underdense amorphous InGaZnO₄ of density 5.53 g/cm³, O atom (neighbours Ga at 1.85 Å (which has 4 O), Zn at 1.93 Å (4 O), In at 2.11 Å (5 O), Zn at 2.41 Å (5 O)), pristine, quenched model 2 by LAK ΔSCF on r2SCAN geometries (remark: not checked against measurements; a learned potential made the glass) → O 1s BE shift vs. mean O BE of the defect-free film -0.11 eV